Simulation summary

formula	symmetry	system	method	remark	calculated band gap [eV]	observed
KBaHgBi	F-43m, No. 216	-	HSE06	doubtful: the k-points may have missed a band edge, or a crossing of bands	1.23	-
(001)-oriented NaCl-type cerium monoxide surface	-	9.8-Å-thick slab	LDA	-	0.00	-
MoVS3Se	Pm	-	LDA	-	0.00	-
NbIrPb	F-43m, No. 216	-	HSE06	-	1.39	-
CdI2 (cadmium(II) iodide)	P-3m1, No. 164	atomically thin sheet, 2L	HSE06+D3	-	3.38	bulk CdI2 (phase not stated): band gap 3.48 eV
Hf2SnSe6	P-31m	sheet, 4 layers	HSE06+D3	-	0.76	-
(110)-oriented Sc5CoAg4 surface	P4/mmm, No. 123	9.2-Å-thick slab	r2SCAN+rVV10	-	0.00	-
(110)-oriented ordered IrIn0.5Ga0.5 surface	P4/mmm, No. 123	10.5-Å-thick slab	HSE12s+SOC	-	0.00	-
LiCaAs	Pnma	(001) surface, 15.7 Å film	HSE06	-	1.25	-
CaY3	P-6m2, No. 187	-	HISS	-	0.00	-
Al3B2As5	R3m	(11-20) surface, 3.7 Å film	GGA-PBEsol	-	1.09	-
Zr3O	P6322	(11-20) surface, 11.2 Å film	HSE06	-	0.00	-
Sc3Al2As3Se3	Pmm2	-	WC	-	1.19	-
ordered Hf0.75Ti0.25Te2	R-3m, No. 166	atomically thin sheet, 3L	HISS	-	0.00	-
orthorhombic bismuth metasilicate	Cmc2_1, No. 36	-	LDA	-	2.71	-
CaIn3Bi2	C2/c, No. 15	-	HSE12	-	0.00	-
Sc2BiSbTe6	Pm, No. 6	atomically thin sheet, 1L	HSE06+D3	-	1.57	-
(010)-oriented CaScAuTe3 surface	P2_1/m, No. 11	10.3-Å-thick slab	HISS	-	1.00	-
(110)-oriented Sr4Mg3Zn2 surface	C2/m, No. 12	12.8-Å-thick slab	r²SCAN	-	0.00	-
(100)-oriented RuRh2Pt surface	I4/mmm, No. 139	5.7-Å-thick slab	r2SCAN+SOC	-	0.00	-
TiTaIn2	P4/mmm	(110) surface, 4.1 Å film	r²SCAN	-	0.00	-
(10-10)-oriented Pd2AgZn6 surface	P-62m, No. 189	19.2-Å-thick slab	r²SCAN	-	0.00	-
(10-10)-oriented Y2ZrZn3 surface	P-3m1, No. 164	12.6-Å-thick slab	HISS	-	0.00	-
(110)-oriented Ba2Cd surface	I4/mmm, No. 139	17.8-Å-thick slab	HSE06	-	0.00	-